Computed values

According to DFT (r2SCAN), an O vacancy with added 2 H near the interface of monoclinic HfO2(001) on amorphous SiO2 (1.5 Å into the monoclinic HfO2 from interface 1) (remark: one site in one model; a lower state of another sort isn't counted; not checked against measurements) has a binding energy (positive if bound) relative to 2 separate atoms of interstitial H 4.7 Å into the monoclinic HfO2 (Fermi level at mid-gap of monoclinic HfO2) of 2.45 eV.